Computed values

With DFT-PBEsol, we obtain for CaSnAs2O8 [C2/m] an average electron effective mass of 0.43 m_0.
With DFT-PBEsol, we obtain for ScBiO4 [Cmmm] (at 6 GPa) an average electron effective mass of 0.23 m_0.
With hybrid DFT (HSE06), we obtain for SrZrSbPO8 [Cm] an average electron effective mass of 0.82 m_0.
With DFT-PBEsol, we obtain for BiInO3 [Pna21] (+1.6% uniaxial strain along [010], other dimensions held) an average electron effective mass of 0.97 m_0.
With GLLB-SC, we obtain for H3GaNF3 [Aem2] (biaxially strained by +2.25% in the (010) plane) an average electron effective mass of 0.61 m_0.
Calculations on Ca3SiN3 [R-3] with DFT (r2SCAN) (remark: doubtful: two programs disagree under PBEsol) yield an average electron effective mass of 1.53 m_0.
With DFT (LDA), we obtain for TlCaSbCl6 [P312] (remark: doubtful: it relaxed to a cell whose proportions differ from the given one's by over 8%) an average electron effective mass of 1.17 m_0.
With DFT-PBEsol, we obtain for PbTi2GeO6 [Fm-3m] (at 8 GPa) (remark: doubtful) an average electron effective mass of 0.61 m_0.
Calculations on LaClAt2 [R3m] with r2SCAN+D3(BJ) (remark: doubtful) yield an average electron effective mass of 1.16 m_0.
With HISS, we obtain for C4H9NO4Se [Pc] (at 1 GPa) (remark: doubtful) an average electron effective mass of 2.24 m_0.
With MS0, we obtain for Ag2CdSiSe4 [I-42m] an average electron effective mass of 0.11 m_0.
Calculations on BiCrI6 [C2] with hybrid DFT (HSE06) yield an average electron effective mass of 1.29 m_0.
With DFT-PBEsol, we obtain for LiTaO3 [Fd-3m] an average electron effective mass of 0.67 m_0.
With AK13, we obtain for BaCu2GeS4 [I-42m] an average electron effective mass of 0.36 m_0.
With GLLB-SC, we obtain for WSSe [P-6m2] (biaxially strained by +1% in the (0001) plane) an average electron effective mass of 0.40 m_0.
Calculations on wurtzite-derived Mg2PN3 with mBEEF yield an average electron effective mass of 0.40 m_0.
Calculations on SnPtS4 [Imma] with DFT-PBEsol yield an average electron effective mass of 0.44 m_0.
Calculations on silver bifluoride [P63/mmc] (biaxially strained by +0.8% in the (0001) plane) with hybrid DFT (HSE06) yield an average electron effective mass of 0.59 m_0.
With PBEsol+D3(BJ), we obtain for beta-Ge3N4 [P63/m] an average electron effective mass of 0.26 m_0.
Calculations on Mg2ZnHg3O6 [C2/m] with DFT-PBEsol yield an average electron effective mass of 0.43 m_0.
Calculations on Li4Ge2S5O [Cm] with DFT-PBEsol yield an average electron effective mass of 0.37 m_0.
Calculations on tin(IV) fluoride [C2/c] (at 1 GPa) with HISS yield an average electron effective mass of 0.54 m_0.
With LAK, we obtain for AlB4N5 [I-4m2] (-1.5% biaxial strain in the (100) plane) an average electron effective mass of 0.52 m_0.
With DFT (r2SCAN), we obtain for Cu2InAlO4 [P2/m] (biaxially strained by -1% in the (100) plane) an average electron effective mass of 0.58 m_0.